tetragonal TaZnSi2 in P4/mmm, no. 123 by PBEsol -> DOS within ~0.2 eV of E_F 0.652 states/eV per atom, elastic tensor component C11 134.3 GPa, elastic tensor component C12 155.4 GPa, elastic tensor component C13 136.4 GPa, elastic tensor component C33 213.5 GPa, elastic tensor component C44 87.07 GPa
NiAl3 in Pmmm by HSE06 -> DOS within ~0.2 eV of E_F 0.335 states/eV per atom
Au2Zn in Cmc21, on the lattice of Au2Al by PBEsol -> DOS within ~0.2 eV of E_F 0.319 states/eV per atom, ħω_p (directional average) 7.574 eV, direction-averaged ρλ 9.345 10⁻¹⁶ Ω m²
AuAgBi4 in P4/mmm by optPBE-vdW -> DOS within ~0.2 eV of E_F 0.335 states/eV per atom
monoclinic Mo2PtS6 in C2/m, no. 12, on the lattice of Sn2PtS6 by r2SCAN+rVV10 -> DOS within ~0.2 eV of E_F 0.369 states/eV per atom
rock-salt GeC in Fm-3m by r2SCAN -> DOS within ~0.2 eV of E_F 0.394 states/eV per atom, average v_F 7.146 10⁵ m/s, structural energy difference relative to the R3m form 938.6 meV/atom
tetragonal Ti2VPt in P4/mmm, no. 123 by rev-vdW-DF2 -> DOS within ~0.2 eV of E_F 0.887 states/eV per atom, average v_F 3.441 10⁵ m/s
orthorhombic WGeSi in Fdd2, no. 43 by vdW-DF-C09 -> DOS within ~0.2 eV of E_F 0.403 states/eV per atom